Sc2HfS4 in Cmmm, neutral S vacancy (4-fold site), 28-atom cell
functional: r²SCAN
DOS near E_F (about ±0.4 eV): 0.422 states/eV per atom

intermetallic ScZn2 in P63/mmc, In_Zn (6-fold site), 1 out of 24
functional: r²SCAN
DOS near E_F (about ±0.4 eV): 0.747 states/eV per atom

intermetallic IrSn in P-3m1, Zn_Sn, 1 out of 18
functional: LDA
DOS near E_F (about ±0.4 eV): 0.487 states/eV per atom

intermetallic ScFe4Ga4Al4 in I4/mmm, Fe_Al^{×}, 26-atom simulation cell
functional: r²SCAN
DOS near E_F (about ±0.4 eV): 0.453 states/eV per atom
spin polarization P close to the Fermi level: -24.15 %
total magnetization of the cell: 18.38 μB
maximum site-projected spin moment: 2.741 μB